With r2SCAN, we obtain for SbNbO4 (Pna21) (-0.5% biaxial strain in the (001) plane) a lowest q = 0 optical phonon frequency ν_opt (minus sign if imaginary) of 47.73 cm⁻¹, a mean electronic dielectric constant ε∞ of 5.684 and an isotropically averaged refractive index n(λ → ∞) of 2.384. In the lab, unstrained SbNbO4 (stibiocolumbite, Pna21) shows a refractive index of 2.4588 (single crystal, at 589 nm, greatest principal value).
With PBE, we obtain for cubic perovskite BaMoO3 (Pm-3m, No. 221) (external pressure of 10 GPa) a lowest q = 0 optical phonon frequency ν_opt (minus sign if imaginary) of 148.1 cm⁻¹.
Calculations on InPS4 (I-4, No. 82) (+1% isotropic strain within the (001) plane) with PBE yield a lowest q = 0 optical phonon frequency ν_opt (minus sign if imaginary) of 75.90 cm⁻¹, a mean electronic dielectric constant ε∞ of 5.310, an isotropically averaged refractive index n(λ → ∞) of 2.304 and a linear birefringence (e-ray index minus o-ray index) of 0.071. When unstrained InPS4 (I-4) is measured, the refractive index is 2.4253 (at 508.6 nm, in the basal plane).
With PBE+D3(BJ), we obtain for MoSSe (P-6m2, No. 187) (+1.6% biaxial strain in (0001), no Poisson relaxation) a lowest q = 0 optical phonon frequency ν_opt (minus sign if imaginary) of 29.37 cm⁻¹.
With r2SCAN, we obtain for In4PAs3 (P-43m, No. 215) (uniaxial [111] strain of -0.8%) a lowest q = 0 optical phonon frequency ν_opt (minus sign if imaginary) of 55.08 cm⁻¹.
Calculations on anhydrous magnesium chloride (MgCl2) (P-4m2, No. 115) with PBE+D3(BJ) yield a lowest q = 0 optical phonon frequency ν_opt (minus sign if imaginary) of 86.75 cm⁻¹, a mean electronic dielectric constant ε∞ of 2.567, an isotropically averaged refractive index n(λ → ∞) of 1.602 and a linear birefringence (e-ray index minus o-ray index) of -0.018. Experimentally, MgCl2 (chloromagnesite) has a refractive index of 1.675 (at 589 nm, single tabulated index).
With PBEsol, we obtain for Al2PSb (R3m, No. 160) a lowest q = 0 optical phonon frequency ν_opt (minus sign if imaginary) of 71.14 cm⁻¹.
Calculations on Lu2Si2O7 (C2/m) with PET-OMat-S+D3(BJ) (machine-learned potential) yield a lowest q = 0 optical phonon frequency ν_opt (minus sign if imaginary) of 91.76 cm⁻¹.
With LDA, we obtain for HfTe2 (P-3m1) a lowest q = 0 optical phonon frequency ν_opt (minus sign if imaginary) of 106.1 cm⁻¹.
With MACE-MPA-0 (machine-learned potential), we obtain for Pb2ZrHfO6 (Fm-3m, No. 225) a lowest q = 0 optical phonon frequency ν_opt (minus sign if imaginary) of -167.5 cm⁻¹.
Calculations on Sr2ZrTiO6 (I4/m, No. 87) with r2SCAN yield a lowest q = 0 optical phonon frequency ν_opt (minus sign if imaginary) of -29.93 cm⁻¹, a mean electronic dielectric constant ε∞ of 4.841, an isotropically averaged refractive index n(λ → ∞) of 2.200 and a linear birefringence (e-ray index minus o-ray index) of 0.015.
Calculations on a 2D sheet of tungsten(IV) sulfide (WS2) (ε = +4.5% along the shortest lattice translation, zero transverse strain) with MACE-MPA-0 (machine-learned potential) yield a lowest q = 0 optical phonon frequency ν_opt (minus sign if imaginary) of 250.8 cm⁻¹.
Calculations on WMoSTe3 (P3m1) (-1% biaxial strain in the (0001) plane) with rev-vdW-DF2 yield a lowest q = 0 optical phonon frequency ν_opt (minus sign if imaginary) of 26.88 cm⁻¹.
With PBE, we obtain for cubic cesium cadmium trichloride a lowest q = 0 optical phonon frequency ν_opt (minus sign if imaginary) of 47.62 cm⁻¹.
Calculations on α-lithium metaaluminate (+1.2% isotropic strain within the (0001) plane) with PBEsol yield a lowest q = 0 optical phonon frequency ν_opt (minus sign if imaginary) of 246.1 cm⁻¹, a mean electronic dielectric constant ε∞ of 3.133 and an isotropically averaged refractive index n(λ → ∞) of 1.770. As measured, unstrained LiAlO2 (orthorhombic, Pna21) has a refractive index of 1.604 (at 589 nm, least principal value).
With PET-OMat-S (machine-learned potential), we obtain for IrRh2Al (P4/mmm) a lowest q = 0 optical phonon frequency ν_opt (minus sign if imaginary) of 114.4 cm⁻¹.
Calculations on Cs2LiFeF6 (P-3m1) with PBE yield a lowest q = 0 optical phonon frequency ν_opt (minus sign if imaginary) of 30.49 cm⁻¹.
With PET-MAD-S 1.6+D3(BJ) (machine-learned potential), we obtain for PbGeF8 (C2/m, No. 12) a lowest q = 0 optical phonon frequency ν_opt (minus sign if imaginary) of -263.2 cm⁻¹.
Calculations on cesium hexabromoselenate(IV) (Cs2SeBr6) (Fm-3m, No. 225) (-0.5% isotropic strain within the (001) plane) with PBEsol yield a lowest q = 0 optical phonon frequency ν_opt (minus sign if imaginary) of 37.27 cm⁻¹, a mean electronic dielectric constant ε∞ of 4.542, an isotropically averaged refractive index n(λ → ∞) of 2.131 and a linear birefringence (e-ray index minus o-ray index) of -0.004.
Calculations on Ti2N2O (Cmc2_1, No. 36) with MACE-MPA-0 (machine-learned potential) yield a lowest q = 0 optical phonon frequency ν_opt (minus sign if imaginary) of 79.70 cm⁻¹.
With PET-OMAD-S (machine-learned potential), we obtain for AgMg4As3 (P-6m2, No. 187) a lowest q = 0 optical phonon frequency ν_opt (minus sign if imaginary) of -114.7 cm⁻¹.
With PBE+D3, we obtain for AsTe (Fm-3m, No. 225) (uniaxial [111] strain of +2.4%) a lowest q = 0 optical phonon frequency ν_opt (minus sign if imaginary) of 138.5 cm⁻¹.
Calculations on zinc silicon nitride (ZnSiN2) (R3m, No. 160) with PET-MAD-S 1.6 (machine-learned potential) yield a lowest q = 0 optical phonon frequency ν_opt (minus sign if imaginary) of 181.3 cm⁻¹.
Calculations on CaF2-type nickel disilicide (-0.75% isotropic strain within the (001) plane) with GFN1-xTB (tight binding) yield a lowest q = 0 optical phonon frequency ν_opt (minus sign if imaginary) of 166.9 cm⁻¹.
With PET-OMAD-S (machine-learned potential), we obtain for Cd2SeTe (P3m1, No. 156) (external pressure of 4 GPa) a lowest q = 0 optical phonon frequency ν_opt (minus sign if imaginary) of 17.11 cm⁻¹.
Calculations on CdHgSTe (R3m, No. 160) with PET-OMAD-S (machine-learned potential) yield a lowest q = 0 optical phonon frequency ν_opt (minus sign if imaginary) of 19.78 cm⁻¹.
With GFN1-xTB (tight binding), we obtain for AgCuCl2 (R3m, No. 160) (external pressure of 6 GPa) a lowest q = 0 optical phonon frequency ν_opt (minus sign if imaginary) of 19.99 cm⁻¹.
With PBE, we obtain for a 2D sheet of zirconium disulphide (ZrS2) (uniaxial Δa/a0 = +1.5%, with a the shortest lattice vector) a lowest q = 0 optical phonon frequency ν_opt (minus sign if imaginary) of 140.0 cm⁻¹.
With MACE-MPA-0 (machine-learned potential), we obtain for MgMnGe2N4 (Cm, No. 8) (remark: not the ground state) a lowest q = 0 optical phonon frequency ν_opt (minus sign if imaginary) of -166.6 cm⁻¹.
Calculations on SrZnSn2O6 (P4/mmm, No. 123) with r2SCAN yield a lowest q = 0 optical phonon frequency ν_opt (minus sign if imaginary) of -206.3 cm⁻¹.
With PBE, we obtain for Pb5CdTe6 (C2/m) a lowest q = 0 optical phonon frequency ν_opt (minus sign if imaginary) of 28.81 cm⁻¹.
Calculations on alpha-germanium(II) sulfide (+1.2% isotropic strain within the (100) plane) with LDA yield a lowest q = 0 optical phonon frequency ν_opt (minus sign if imaginary) of 51.40 cm⁻¹.